DFT results

- tetragonal InY₂La (I4̄m2), neutral vacant La site (Va(La)), 36-atom supercell, referenced to the pure elements: HSE (remark: doubtful: it includes the strain energy of another functional's geometry) E_f 1.3 eV